Calculated properties

r²SCAN+rVV10 predicts that a shorted capacitor with a tetragonal BaTiO₃ (001) ferroelectric layer (P4mm) on SrRuO₃(001) with SrO termination and under Ag(001) (thickness 17 cation planes, TiO₂ ending, SrRuO₃ (cubic perovskite) and Ag (fcc) strained to fit the film, abrupt monodomain, downward polarization reached by spontaneous reversal of an initially upward one) (remark: not checked against measurements; carriers spilled into the film in r2SCAN+rVV10, so barriers and fields reflect a pinned band edge, not the interface) has an out-of-plane zero-field polarization of the structure at the film center of 35.6 μC/cm².
PBE0-D3(BJ)/SMD//B3LYP-D4 with 12 explicit outer waters predicts that the aqueous-phase deprotonation reaction [Co(HSO₄)(H₂O)₅]²⁺ → [Co(SO₄)(H₂O)₅]⁺ + H⁺ (ligand, in any protonation state: sulfate) (remark: the same calculation in ωB97M-V/SMD missed its lab check; the method's mean absolute error on like measurements is 2.2 log units) has a pK_a at 25 °C of -8.1.
LAK on r²SCAN geometries gives an O atom (of a hydroxyl; neighbours Ga at 1.89 Å (which has 5 O), Zn at 2.00 Å (4 O); H at 0.976 Å; 0.98 Å from the defect) at interstitial H (charge +1; as a hydroxyl; nearest metals Ga at 2.4 Å, Zn at 2.6 Å, Ga at 2.7 Å, Ga at 3.3 Å and In at 3.4 Å) in amorphous InGaZnO_x (In/Ga/Zn molar ratio 1/2/1) (remark: such values missed their lab check; a learned potential made the glass; the sign means little, as η is near 1) a C_Q(¹⁷O) of -6.20 MHz and an EFG asymmetry parameter η of 0.81.
r²SCAN ΔSCF on r²SCAN+rVV10 geometries predicts that a surface N atom (bonded to 3 Ti, and to Ga of the adsorbate; level with the adsorbate-free surface's top heavy atom) beside the adsorbed product of the step N-H* + GaMe3 → N-GaMe2* + CH4 on TiN(111), with a full layer of NH in the places of the next N (coverage 1.08 per nm²) (remark: its lab check passed, but had no case like this; an idealized termination; the product may have lower forms) has a N 1s binding energy (referenced to the Fermi level, calibrated to one measured line) of 396.08 eV, a XPS chemical shift of N 1s from the substrate component of -1.14 eV, an initial-state part of BE(N 1s) − BE(substrate N 1s) of -1.17 eV and a final-state contribution to the N 1s core-level shift relative to the substrate peak of 0.03 eV.